DFT results

crystal  space group  case  method  energy of the cheapest swap of Al and Ca [eV]
Ca<sub>3</sub>AlAs<sub>3</sub>  Pnma, No. 62  elements: Al and Ca  r²SCANh  1.99